DFT results

CCSD(T)//ωB97X-D3(BJ) gives the gas-phase dissociation MoO2Cl(OMe) → MoO2Cl + OCH3 (remark: not checked against measurements; some of this molecule's thresholds have a large triples correction) a BDE at 0 K of 4.24 eV.